Calculated properties

Ga8 Pd3 Sr3 in C2/m; r2SCAN; absorption cross section per unit volume of a small sphere in water from 400 to 700 nm: 18 μm²/μm³; absorption cross section per unit volume of a small sphere in water from 700 to 1350 nm: 4.2 μm²/μm³